First-principles data

Compound; Symmetry; Method; Bulk modulus B [GPa]; experiment
CuTa3S6; Cmc2_1; DFT-r2SCAN; 68; -
PoO(TeO3); C2/c; r2SCAN+rVV10; 49; -
V3(PO4)2 (vanadium(II) phosphate); Pca2_1; r2SCAN+U; 109; -
Tm2Ni2O7; Fd-3m; r2SCAN+U; 220; -
TiFeCoAl; F-43m; r2SCAN+rVV10; 211; -
Ta2VSnC2S2; R-3m; DFT-r2SCAN; 128; -
Ta2SiTe4; P-1; r2SCAN+rVV10; 42; -
Li2MgSnSe4; Aem2; r2SCAN+rVV10; 34; -
In2TeS; R3m; DFT-r2SCAN; 19; -
Ag3InF6; R-3; r2SCAN+rVV10; 36; -
K2Na2BaSrO4; P-3m1; DFT-r2SCAN; 40; -
ZnS (zinc(II) sulfide); P6_422; DFT-r2SCAN; 87; ZnS (zincblende, F-43m): bulk modulus = 76.37 GPa